DFT-LDA gives a bilayer of α-In2Se3-type In2S3 (fourfold side down) on α-In2Se3-type In2S3 (fourfold side up) sliding from AcBbA BcCaB to AcBbA CaAbC stacking (under a vertical pressure of 1 GPa, sites lettered from the bottom, anions in capitals) (remark: not checked against measurements) a C11 component of the monolayer's 2D stiffness tensor of 82.9 N/m and a C12 component of the monolayer's 2D stiffness tensor of 33.3 N/m.

PBEsol at r²SCAN's lattice gives Ge on Ga's site next to N on O's site in β-Ga2O3 in C2/m (charge 0, at a 4-fold site of Ga and a 4-fold site of O, Cs symmetry, local vibrational mode: the only one, mainly a stretch of Ge-N) (remark: its lab check passed, but had no case like this) a harmonic vibrational frequency of 841 cm^-1.

r²SCAN+rVV10 predicts that initially clean Si(100)-p(2×2) with buckled dimers after adsorption of 1.7 I atoms per nm² (surface unit cell of 1.18 nm²) has a broken back-bond count per simulation cell of 0.

DFT-LDA gives monoclinic-phase Hf0.5Zr0.5O2 (P21/c) with 1.56% of anion sites occupied by Se (zero external stress, random alloy modelled by one Hf16Zr16O63Se SQS) an εr^S (static, mean) of 19.3, a lowest principal static κ at fixed strain of 15.7, a middle eigenvalue of the static dielectric tensor at fixed strain of 20.0 and a highest principal static relative permittivity at constant strain of 22.2.

r²SCAN with semicore states gives an O atom (bonded to 1 In, 1 Ga and 2 Zn at 1.88 to 2.14 Å) in amorphous InGaZnO_x (In/Ga/Zn molar ratio 1/3/6) (no defects, quench #5) (remark: such values missed their lab check; a learned potential made the glass) a NQCC C_Q for ¹⁷O of -3.12 MHz.

GGA-PBEsol gives the band of the antisymmetric Si-C stretch of CH3 bonded to Si (mixed with the Al-O stretch of OH bonded to two Al; rock of CH3 bonded to Si; 2 modes per cell) at the reacting site before the step O-SiMe3* + ZnEt2 → O-ZnEt* + SiMe3Et (earlier: SiMe3(NMe2) binds at O-H and loses NMe2 as HNMe2) on hydroxyl-covered (0001) face of alpha-Al2O3 with 15.3 bridged OH groups/nm² (1.4 nm² supercell) (remark: not checked against measurements; rough, from few k-points) an infrared band strength per cell, summed over the two in-plane axes of 48 km/mol.

DFT-LDA gives antipolar Pbca-HfO2 with 3.12% of the host cations replaced by strontium and 1.56% of the oxygen sites left vacant to compensate (epitaxially strained to the (001) plane of the polar phase at +2% biaxial strain, in its own lowest-energy orientation, single Hf31SrO63 SQS) (remark: not checked against measurements) a shortest lattice parameter of the pseudocubic cell of 4.886 Å, a pseudocubic lattice parameter bpc, with apc ≤ bpc ≤ cpc of 5.082 Å and a long-axis lattice parameter of the pseudocubic cell of 5.297 Å.

r²SCAN+rVV10 predicts that a C atom (bonded to H and 2 C) of intact adsorbed hexafluoroacetylacetone (enol) on bare Al(111) (coverage 0.91 per nm²) has a length of the C–H bond of 1.08 Å, a lower end of the C–C bond-length range of 1.34 Å, a maximum C–C bond length of 1.48 Å and a height along the surface normal, measured from the adsorbate-free slab's topmost heavy atom of 3.2 Å.

r²SCAN on r²SCAN+rVV10 geometries gives a Cl atom (bonded to B, and to Zr of the surface; one of 2 alike) of intact adsorbed BCl3 on bare monoclinic-phase ZrO2 (-111) substrate (at a coverage of 0.75/nm²) a Bader charge on Cl in the ground state of -0.68 e, a QTAIM charge of Cl in the presence of the core hole, including the hole's charge of 0.02 e, an adsorbate Bader electron gain in the core-hole state (overstates charge transfer) of 0.20 and a peak-to-peak variation of the initial-state chlorine 2p3/2 shift among like atoms of 0.16 eV.

r²SCAN predicts that an O atom (bonded to 2 Ga and 1 Zn; 2.76 Å from the defect) at an O vacancy with one H 2.2 Å away (charge -1; as H on metal; the missing O was bonded to 2 Ga and 1 Zn; the metals nearest to the vacant site are Ga at 1.2 Å, Zn at 1.9 Å, Ga at 2.4 Å, Ga at 2.7 Å and Zn at 3.1 Å) in amorphous ternary oxide containing gallium and zinc in a mole ratio of 2 to 1 (remark: such values missed their lab check; a learned potential made the glass; metals trap two of the electrons) has a NQCC C_Q for ¹⁷O of 5.67 MHz and an electric-field-gradient (EFG) asymmetry η of 0.26.

r²SCAN gives B incorporated on the Si sublattice paired with Si on the Hf site in hafnon (hafnium silicate) (charge -1, Cs symmetry, atom: the defect's B, with 4 O as neighbours) an ωE (stiffest axis, all other atoms clamped) of 881 cm^-1, an Einstein wavenumber along the intermediate principal axis (all other atoms fixed) of 852 cm^-1 and an Einstein wavenumber along the softest principal axis (all other atoms fixed) of 640 cm^-1.

rev-vdW-DF2 predicts that Si/Ti-terminated TiSi(210) with one Si atom 5.0 Å below the surface replaced by Sn (in the b < c < a setting) (remark: this method missed its lab check on pure metals) has a substitution energy referenced to solid α-Sn and solid Si of 1.89 eV.

r²SCAN gives vacancy-assisted Au migration in RuTi in Pm-3m (substituting for Ru, as a complex with a vacant Ru site) (remark: not checked against measurements) a solute–vacancy binding energy (positive = attractive) of 0.36 eV.

HSE06 ΔSCF on r²SCAN+rVV10 geometries gives a surface Hf atom (bonded to 6 O, and to Cl of the adsorbate; 1.4 Å below the adsorbate-free surface's top heavy atom; Hf-O 2.10 to 2.19 Å, Hf-adsorbate Cl 2.67 Å) beside the adsorbed product of the step SiCl3* → SiCl2* + Cl* (earlier: Si2Cl6 dissociates at its bond to SiCl3; SiCl3 = trichlorosilyl) on bare monoclinic-phase HfO2 (-111) substrate (at a coverage of 0.76/nm²) (remark: its lab check passed, but had no case like this; the product may have lower forms; less sure for a transition metal in a compound) a Hf 4f7/2 CLS relative to the substrate component of 0.51 eV.

RPBE on rescaled r²SCAN geometries predicts that an isolated [001] nanowire with a diameter of 0.58 nm, made of Ru2Si in Pnma (15 atoms/cell, cell formula Ru10Si5, 300 K, I ∥ wire axis) (remark: not checked against measurements; partly reconstructed from the ideal cut; functionals differ widely on its moments) has a ballistic conductance Gb of 1.02 G₀, a ballistic conductance normalised to cross-sectional area of 0.294 ×10¹⁵ S/m², a (G_bal/A)/(G_bal/A)_bulk of 0.552, a fraction of bulk conductivity at the same constant scattering time of 0.252 and a percentage of ballistic conductance carried by majority-spin electrons of 53 %.

RPBE predicts that a Si dangling bond (Si₂Ge back-bonds) near the interface of HfO2/SiO2 with Si0.75Ge0.25(001) strained to the Si lattice (0.4 Å into the Si0.75Ge0.25 from interface 1, the upper (001) face of Si0.75Ge0.25 against SiO2, total charge 0, reaction: Si-H + H2O → Si-OH + H2) (remark: one path at one site in one model; not checked against measurements) has an initial-state energy relative to the isolated neutral passivated site and gas-phase H2O of -0.98 eV.

rev-vdW-DF2 with HSE06 band edges predicts that N incorporated on the Te sublattice in Bi3SbTe6 in R-3m (ordered alloy, 6c site coordinated by 3 Bi (mean distance 3.07 Å), elemental reservoirs) (remark: a lower state may be missing; not checked against measurements) has a formation energy ΔEf with the Fermi level at the center of the bandgap of 2.43 eV and a stable charge state q at midgap EF of -1 e.

rev-vdW-DF2//r²SCAN+rVV10 gives EtSH adsorbed on bare β-Si3N4(10-10) (associative (non-dissociative) adsorption at 0.76 nm⁻²) (remark: not checked against measurements) an energy of adsorption, negative when adsorption is favorable of -1.73 eV.

HSE06 on r²SCAN geometries predicts that an O atom (bonded to 3 Ga; 3.23 Å from the defect) at interstitial H (charge +1; as a hydroxyl; nearest metals Ga at 2.4 Å, Ga at 2.5 Å, In at 2.7 Å, Ga at 2.9 Å and Ga at 3.0 Å) in amorphous InGaZnO_x (In/Ga/Zn molar ratio 2/3/1) (remark: such values missed their lab check; a learned potential made the glass) has a NQCC C_Q for ¹⁷O of 5.92 MHz.

a mean-field microkinetic model on rev-vdW-DF2 (worse than guessing on published processes) gives thermal ALD of Ni on Ni(111) from Ni(CH2CHCH2)Cp, then H2O (doses: 10 Pa for 2 s then 100 Pa for 10 s, with 5 s purges) (remark: this model missed its lab check; may miss an oxide, with no Hubbard U; the model has no sink for the precursor's carbon, so any that stays limits growth; no sign that the precursor is stable; rests on which adsorbates are assumed to crowd each other; the precursor may go on decomposing, so the real window may end far lower; the film may be impure) a maximum deposition temperature within the ALD window, scanned from 50 to 400 °C of 400 °C.

r²SCAN on HSE06 geometries gives N on O's site in ZrSiO4 in I41/amd (charge +3, spin 1, about C1 symmetry, nucleus: N with 1 O at 1.29 Å and 2 Zr at 2.54 to 2.89 Å, part of the defect and with the most spin) (remark: this charge is never the stable one; a lower, rearranged state exists; in a test radical the isotropic part was over 25% off the all-electron value) a ¹⁴N isotropic hyperfine coupling constant of 51.5 MHz and a ¹⁴N dipolar HFCC A_dip (A∥ = A_iso + 2A_dip) of -21.9 MHz.

rev-vdW-DF2 predicts that CH3C(a) → CH2C(a) + H(a) on CoSi2(110)-Co/Si (remark: not checked against measurements) has a reaction energy at infinite separation of the adsorbed species of 0.58 eV.

r²SCAN gives an O atom (neighbours Zn at 1.90 Å (which has 4 O), In at 2.07 Å (5 O), In at 2.11 Å (5 O); 2.89 Å from the defect) at an O vacancy (charge +2; the missing O was bonded to 3 In and 1 Zn; nearest metals Zn at 2.1 Å, In at 2.5 Å, In at 2.6 Å, In at 2.8 Å and Zn at 3.1 Å) in amorphous InGaZnO_x (In/Ga/Zn molar ratio 5/1/3) (remark: such values missed their lab check; a learned potential made the glass; includes a lasting rearrangement of the glass) a NQCC C_Q for ¹⁷O of 4.54 MHz and an electric-field-gradient (EFG) asymmetry η of 0.34.

rev-vdW-DF2//r²SCAN+rVV10 gives the reaction O-NbF4* + H2O → O-NbF3(OH)* + HF (co-reactant's ligand exchange; following O-H* + NbF5 → O-NbF4* + HF; the grafted Nb is bonded to one O and one OH of the surface) on α-cristobalite SiO2(101) with a single-silanol surface concentration of 4.9 × 10¹⁴ cm⁻² (1.63 nm² surface cell) (remark: not checked against measurements) a pre-reaction adsorption energy (negative = energetically favorable) of -0.90 eV, a final-state energy with the by-product desorbed, referenced to the isolated reactants of 0.43 eV, a net energy change from isolated reactants to isolated products at the most favorable site examined of 0.18 eV, a reaction energy from isolated reactants to adsorbed products (before desorption) of -0.08 eV and a gaseous product desorption energy of 0.51 eV.